Computed values

According to r2SCAN on HSE06 geometries, Si on Hf's site next to W on Hf's site in monoclinic HfO2 (space group P21/c) (charge -2, spin 1, about C1 symmetry, nucleus: O with 1 Si at 1.67 Å, 1 Hf at 2.15 Å and 1 W at 2.15 Å, 2.15 Å from the atom with the most spin) (remark: may be spin-contaminated) has a quadrupole coupling eQVzz/h of ¹⁷O of -3.48 MHz and a net spin on the atom (in its Voronoi cell) of 0.025 electrons.
According to r2SCAN on HSE06 geometries, a defect pair of a Si antisite on the Hf site and an O vacancy in zircon-type hafnium(IV) silicate (charge +1, spin 1/2, about Cs symmetry, nucleus: O with 2 Si at 1.65 to 1.98 Å and 1 Hf at 2.25 Å, 3.98 Å from the atom with the most spin) (remark: this charge is never the stable one) has a quadrupole coupling eQVzz/h of ¹⁷O of 5.01 MHz and a net spin on the atom (in its Voronoi cell) of 0.022 electrons.
At the r2SCAN on HSE06 geometries level, a defect pair of F replacing O and La replacing Hf in ordered Hf0.5Zr0.5O2 (space group Pc) (polar orthorhombic phase, Hf and Zr in alternate (001) planes, charge -1, spin 1/2, on the O site with 1 Hf and 2 Zr at a mean 2.11 Å, about C1 symmetry, nucleus: O with 2 Zr at 2.06 to 2.23 Å, 1 Hf at 2.15 Å and 1 La at 2.82 Å, 2.23 Å from the atom with the most spin) shows a quadrupole coupling eQVzz/h of ¹⁷O of 1.10 MHz and a net spin on the atom (in its Voronoi cell) of 0.058 electrons.
At the r2SCAN on HSE06 geometries level, a defect pair of N replacing O and Zr replacing Al in α-aluminum(III) oxide (charge +1, spin 1/2, about C1 symmetry, nucleus: O with 4 Al at 1.86 to 1.98 Å, 2.66 Å from the atom with the most spin) shows a quadrupole coupling eQVzz/h of ¹⁷O of 2.29 MHz and a net spin on the atom (in its Voronoi cell) of 0.024 electrons.